{"compound": "Co1 Fe6", "space_group": "I4/mmm, #139", "system": "(110) face, 7.9 Å film", "method": "r2SCAN", "average nearest-neighbor distance ⟨dNN⟩ [angstrom]": 2.423, "vertical distance between the film's topmost and bottommost nuclei [angstrom]": 6.042, "minimum distance between any two atoms [angstrom]": 2.378}
{"compound": "VCr8", "space_group": "I4/mmm", "system": "(110) surface, 12.0 Å film", "method": "HSE06", "mean density of states in a window of roughly ±0.2 eV centred on EF [states/eV per atom]": 0.546}
{"compound": "Hf1 Nb1 Si2 Ta1 W1", "space_group": "Cm, #8", "method": "SCAN+rVV10", "volume [Å³ per atom]": 16}
{"compound": "Au1 Nb2 Ta3", "space_group": "P4/mmm, #123", "system": "neutral Nb antisite on the Au site, 24-atom cell", "method": "vdW-DF-cx", "mean density of states in a window of roughly ±0.4 eV centred on EF [states/eV per atom]": 0.938}
{"compound": "In5 N4 P1", "space_group": "R3m, #160", "system": "(11-20) face, 3.6 Å film", "method": "r2SCAN+D4+SOC", "E_vac − E_CBM [eV]": 4.0}
{"compound": "Au8 Ir1", "space_group": "I4/mmm, #139", "system": "Cu substitutional on Au (next to 11 Au and 1 Ir), 6.25% Cu", "method": "PBEsol", "mean density of states in a window of roughly ±0.4 eV centred on EF [states/eV per atom]": 0.541}
{"compound": "Co1 Ge1 Zr1", "space_group": "Pnma, #62", "system": "(001) face, 3.6 Å film", "method": "r2SCAN", "mean density of states in a window of roughly ±0.2 eV centred on EF [states/eV per atom]": 1.017}
{"compound": "ordered SnS1.5Se0.5", "system": "Bi substitutional on Se in a sheet, 1 in 6", "method": "HSE06", "computed maximum gap around the Fermi energy [eV]": 0.770, "computed ε(lowest unoccupied) − ε(highest occupied) [eV]": 0.770, "cell spin magnetic moment [Bohr magnetons]": 1, "largest atomic spin magnetic moment [Bohr magnetons]": 0.289}
{"compound": "Zr2CuZn6", "space_group": "P-3m1", "system": "(0001) surface, 11.0 Å film", "method": "PBEsol", "WF [eV]": 4.5}
{"compound": "Al2 Co3 Cu2", "space_group": "R3m, #160", "method": "PBEsol", "formation energy [eV atom⁻¹]": 0.1}
{"compound": "Nb1 S8 Sn1 W2", "space_group": "P3m1, #156", "system": "neutral S vacancy (site 4 of 8), 36-atom cell, from the pure elements", "method": "mBEEF", "remark": "doubtful: it includes the strain energy of another functional's geometry", "formation energy [eV]": 1.8}
{"compound": "ordered Zr0.5Ti0.5As", "space_group": "P-3m1, #164", "system": "(11-20) face, 5.5 Å film", "method": "PBEsol", "surface energy γ [J/m2]": 1.6}
{"compound": "Cu1 Rb5 Sb2", "space_group": "R-3m, #166", "method": "HSE06", "bulk elastic modulus [GPa]": 16}
{"compound": "Cu1 Fe2 Rh3", "space_group": "P-3m1, #164", "method": "r2SCAN", "net magnetic moment μ [μB per atom]": 1.6}
{"compound": "Cu1 F3 Na1", "space_group": "Pnma, #62", "system": "(100) face, 8.3 Å film", "method": "r2SCAN", "net magnetic moment μ [μB per atom]": 0.2}
{"compound": "Nb1 O4 Tb1", "space_group": "C2/c, #15", "method": "r2SCAN", "largest atomic spin magnetic moment [Bohr magnetons]": 5.828}